Hg2Ge2P3Sb in C2 was studied in PET-MAD-S 1.6 (machine-learned potential), where its lowest optical phonon frequency at Γ (imaginary shown as negative) equals 36.45 cm⁻¹.
MgCdZn5O7 in R3m was studied in SCAN+rVV10, where its harmonic average of the effective mass of holes over crystal directions equals 0.620 m_e.
B2 cobalt aluminide in Pm-3m was studied in HISS, where its density of electronic states g(E) within roughly 0.2 eV on either side of the Fermi level equals 0.177 states/eV per atom and its average Fermi velocity equals 3.644 10⁵ m/s.
Within SOGGA, CaPtCu2 in R3m (cell parameters taken from CaNiCu2) is found to have a density of electronic states g(E) within roughly 0.2 eV on either side of the Fermi level of 0.388 states/eV per atom and an average Fermi velocity of 5.901 10⁵ m/s.